Compound, Space group, Case, Method, Atomic volume [Å³ per atom]
Ti6Zn2N, P-3m1, no spin, DFT (r2SCAN), 14.7
InCrCo2, Fm-3m, -, DFT (r2SCAN), 13.7